Calculated properties

Q: What does PBEsol ΔSCF on r2SCAN+rVV10 geometries give for a surface Al atom (bonded to 6 O; 0.7 Å below the adsorbate-free surface's top heavy atom) beside the adsorbed product of the step SiMe3(NMe2) → SiMe3* + NMe2* on clean α-Al₂O₃(0001) (at a coverage of 0.73/nm²) (remark: its lab check passed, but had no case like this; its calibration, in a metal, may not carry over; the product may have lower forms)?
A: The Al 2p3/2 XPS binding energy referred to the vacuum level of the surface before adsorption and calibrated to a single measured peak is 78.36 eV.